[r2SCAN+SOC] Pb₄CdS₅ (space group #71), (001) facet, 10.3 Å film (remark: doubtful: it includes the strain energy of another functional's geometry): E_surf = 0.65 J/m2
[DFT-r2SCAN] Hf3GeO8 (space group I-42m), Ga substituting for Ge, 1 in 4: substitutional energy = 1.93 eV
[DFT-r2SCAN] Co2Pt2Ni3 (space group I4/mmm), (101) surface, 7.8 Å film: work function φ = 4.64 eV
[DFT-r2SCAN] HfSn2SiO8 (space group I-4m2), neutral Hf vacancy, 48-atom cell: average outward movement of the atoms coordinating the defect site = -0.137 Å, max. displacement of host atoms = 0.385 Å
[DFT-HSE06] V₃WRu₂, (010)-oriented film, about 13 Å thick ({110} on the underlying cubic axes): electronic density of states near the Fermi level (within about 0.2 eV) = 0.465 states/eV per atom
[r2SCAN+SOC] TiNbAl₂ (space group #123), substitutional Hf on the Nb site (Hf_Nb), 1 in 8: substitutional energy = 0.07 eV
[HSEsol] AuCu₃ (space group #194), neutral Cu vacancy (V_Cu), 24-atom cell: electronic density of states near the Fermi level (within about 0.4 eV) = 0.233 states/eV per atom
[DFT-r2SCAN] Ca₂LaIn₉ (space group #123), substitutional Zn on the In site (Zn_In) (site 4 of 4), 1 in 18: a = 4.706 Å, length of lattice vector c = 13.98 Å, avg. dopant–NN distance (12 neighbors) = 3.286 Å, lattice volume change on a per-atom basis = -1.239 %
[DFT (LDA)] cubic ZnO₂, substitutional Fe on the Zn site (Fe_Zn), 25% Fe (remark: doubtful: the moment doesn't fit the electron count, so bands are partly filled on this k-mesh): total magnetization of the cell = 1.804 Bohr magnetons, largest atomic spin magnetic moment = 1.133 Bohr magnetons
[HSEsol] Cu2ZrSSeTe (space group C2/m), (001) surface, 14.0 Å film: ionisation energy = 4.67 eV
[PET-OMat-S (machine-learned potential)] ordered TiMoSe₀.₅Te₃.₅ (space group #156), substitutional Bi on the Te site (Bi_Te) (site 2 of 7), 1 in 21 (remark: doubtful: it includes the strain energy of another functional's geometry): substitutional energy = 1.16 eV
[r2SCAN+D3(BJ)] AsP₃Te₆ (space group #8): volume per atom = 27.0 Å³ per atom
[PET-OMAD-S+D3(BJ) (machine-learned potential)] ordered In₀.₆₂₅Ga₀.₃₇₅Te₀.₂₅Se₀.₇₅ (space group #1), substitutional Pb on the In site (Pb_In) (site 1 of 5), 1 in 10: substitutional energy = 1.06 eV
[PET-MAD-S 1.6 (machine-learned potential)] Be2Cu4SnGeS8 (space group C2): Hill shear modulus = 36.18 GPa, Young's modulus (Voigt–Reuss–Hill average) = 94.05 GPa, maximum zone-centre vibrational frequency of the computational cell = 537.2 cm^-1, excess enthalpy over a mechanical mixture of I-4 BeCu₂GeS₄ and I-4 BeCu₂SnS₄ = 4.644 meV/atom, polycrystalline Poisson's ratio ν (Hill average) = 0.300, isotropic aggregate V_P = 5.484 km/s
[DFT-HSE06] La4Pt2AuPb (space group Pmm2) (remark: doubtful: it includes the strain energy of another functional's geometry): excess enthalpy over a mechanical mixture of Pmm2 La₄Au₃Pb and Pmm2 La₄Pt₃Pb = 13.82 meV/atom
[DFT-HSE06] In6P5As (space group P-4m2), S substituting for P (site 2 of 3), 1 in 10: calculated widest DOS gap near the Fermi level E_F = 0.816 eV, calculated occupied-unoccupied gap = 0.000 eV
[DFT-PBEsol] Zr₃Ti₃Ge₂Si (space group #157), neutral Ti vacancy (V_Ti), 27-atom cell: electronic density of states near the Fermi level (within about 0.4 eV) = 0.864 states/eV per atom
[MACE-MPA-0+D3(BJ) (machine-learned potential)] Ca₂CdAsBi (space group #36), (110) facet, 8.6 Å film: E_surf = 1.00 J/m2
[DFT-PBEsol] Nb₅S₂ (space group #2), neutral Nb vacancy (V_Nb) (4-fold site), 28-atom cell, S-rich: E_form = 0.88 eV
[DFT-r2SCAN] Pd2Zn5, (100) film, about 13 Å thick, with Hg for the outermost Zn: work function φ = 4.41 eV
[DFT-r2SCAN] Y₂ZrRh₃ (space group #164): electronic density of states near the Fermi level (within about 0.2 eV) = 0.604 states/eV per atom
[DFT-HSE06] ordered CsSrAs₀.₅Sb₀.₅ (space group #99), neutral antisite Sr on the Cs sublattice (Sr_Cs) (14-fold site), 24-atom cell: largest atomic spin magnetic moment = 0.039 Bohr magnetons
[DFT-r2SCAN] Ti6CON (space group P42nm): crystallographic density D_x = 4.862 g/cm³, average nearest-neighbour interatomic distance = 2.071 Å, a = 4.961 Å, length of lattice vector c = 9.138 Å, average distance from C to its 6 nearest neighbors = 2.093 Å, average distance from O to its 6 nearest neighbors = 2.092 Å
[DFT-HSE06] Sn₄SbP₂ (space group #166), (10-11) facet, 7.0 Å film: work function φ = 4.58 eV
[DFT-HSE06] Zn₄P₆N₁₂O (space group #217), substitutional Ge on the P site (Ge_P), 1 in 12: calculated widest DOS gap near the Fermi level E_F = 4.061 eV, calculated occupied-unoccupied gap = 0.000 eV, total magnetization of the cell = 1 Bohr magnetons, largest atomic spin magnetic moment = 0.099 Bohr magnetons
[DFT-r2SCAN] CsAgSiAs₂ (space group #12), neutral As vacancy (V_As), 30-atom cell, from the pure elements: E_form = 2.33 eV
[DFT-r2SCAN] Zr2Ti2NbN5 (space group R3m), neutral Nb-on-Ti antisite (site 2 of 2), 40-atom cell (remark: doubtful: the cells may differ in a second way, such as a distortion that only some of them made, so their differences needn't come from the stated change): max. displacement of host atoms = 0.128 Å
[DFT-HSE06] PtZn3 (space group Pmmn): electronic density of states near the Fermi level (within about 0.2 eV) = 0.232 states/eV per atom
[DFT (LDA)] CsCl-type YAl, (110) facet, 12.6 Å film: electronic density of states near the Fermi level (within about 0.2 eV) = 0.558 states/eV per atom
[DFT-r2SCAN] Pt₅Cu₂Ga (space group #55), (100) facet, 13.4 Å film: E_surf = 1.93 J/m2
[DFT-PBEsol] AgCuAl₂S₄ (space group #121), (100) facet, 8.0 Å film: ionisation energy = 5.92 eV
[AM05] La₃BiO₃ (space group #12) (remark: doubtful: it includes the strain energy of another functional's geometry): formation energy per atom = -2.80 eV per atom